| compound | symmetry | case | functional | remark | result |
|---|---|---|---|---|---|
| W8ZnSi | P4/nmm | - | r²SCAN | - | compression modulus 282 GPa |
| V3Ru2Au2 | I4/mmm | - | r²SCAN | - | maximum local magnetic moment 1.33 μ_B; volume magnetization μ0M 0.00 T; abs(P(EF)) 0.00 % |
| Pt3AgSn4 | Cmce | - | r²SCAN | - | D_calc 11.65 g/cm³; formation energy ΔEcp relative to the most competing phases 55 meV per atom; E_coh 4.54 eV/atom; electronic density of states at the Fermi level N(EF) 0.35 per eV per atom |
| Ti3V5Co8Cu3Si8 (140) surface | Pmm2 | spin-unpolarized | r²SCAN | may be polar | γ_surf 2.61 J/m² |
| Sc3O4F | Cc | interstitial H | the study of a defect (r²SCAN, against HSE06's band edges) | - | energy of formation of the defect with the Fermi energy at the gap centre, in the growth limit that favours it 0.71 eV |
| Zr2N2Te | P-3m1 | - | r²SCAN | - | formation enthalpy -1.65 eV/atom |
| LuRhO3 | Pnma | interstitial He | r²SCAN | in a cell of 20 atoms | He–host binding energy for a single guest atom -1.96 eV; partial atomic volume of a single added He atom 5.6 Å^3 |
| ZrNi4As2 | P42/mnm | (210) surface, no spin | DFT-LDA | - | E_vac − EF 4.54 eV |
| W2B3 | P-3m1 | - | r²SCAN | - | formation enthalpy -0.31 eV/atom |
| Ta2O5 | Cm | - | r²SCAN | - | magnetization M 0.00 μB per atom |
| Ti6Ru7Be | R-3 | (10-11) surface | r²SCAN | - | E_vac − EF 4.03 eV |
| TaWSi3P (100) surface | Amm2 | - | r²SCAN | - | γ_surf 1.99 J/m² |